DFT results

[r2SCAN] GeTe (Pnma): electron-phonon coupling λ with 0.1 electrons per atom in r2SCAN = 0.64, logarithmic mean energy of the phonons that couple with 0.1 electrons per atom in r2SCAN = 8.1 meV, superconducting temperature by anisotropic theory with 0.1 electrons per atom in r2SCAN = 2.3 K, superconducting temperature with 0.1 electrons per atom in r2SCAN = 2.3 K [measured: GeTe (R3m): superconducting temperature = 0.3 K (1.5e+21 carriers per cm³, p-type, Ge-deficient)]